- LiRh3 (Imm2), r2SCAN structure, axes a < c < b: r2SCAN + spin-orbit coupling + Boltzmann transport with a constant mean free path (remark: not checked against measurements) three-axis average of the transverse orbital MR at a field-mean free path product of 100 T nm 0.95 %, three-axis average of the transverse orbital MR at a field-mean free path product of 1000 T nm 31 %, longitudinal orbital magnetoresistance Δρ/ρ at Bℓ = 100 T nm, averaged over three axes 0.20 %, longitudinal orbital magnetoresistance Δρ/ρ at Bℓ = 1000 T nm, averaged over three axes 5.9 %
- ZrO₂ (polar orthorhombic, No. 29) doped with Al and Ta on 3.12% and 3.12% of the cation sites respectively, mechanically free, single Zr₃₀AlTaO₆₄ SQS, monodomain, long axis as 1, polarization as 3, sign of P taken from the fluorite reference: DFT-r2SCAN (remark: not checked against measurements) second-order elastic constant C11 321 GPa, second-order elastic constant C22 379 GPa, second-order elastic constant C33 381 GPa, second-order elastic constant C23 124 GPa, second-order elastic constant C13 92 GPa, second-order elastic constant C12 120 GPa
- amorphous mixed oxide of indium, gallium and zinc in the atomic proportions 3:1:1, O atom (neighbours Zn at 1.99 Å (which has 4 O), In at 2.14 Å (6 O), In at 2.23 Å (6 O), In at 2.35 Å (6 O)), pristine, quenched model 2: r2SCAN ΔSCF (remark: not checked against measurements; a learned potential made the glass) O 1s chemical shift in binding energy, referenced to the average of all O sites in the defect-free film -0.45 eV
- AuAl2 (Fm-3m), fluorite-type structure, in tension along [110], other stresses relaxed: DFT-r2SCAN strain energy at 15% tensile strain 157.6 meV/atom, strain energy at 17.5% tensile strain 200.0 meV/atom, strain energy at 20% tensile strain 242.1 meV/atom, strain energy at 22.5% tensile strain 283.5 meV/atom, strain energy at 25% tensile strain 324.1 meV/atom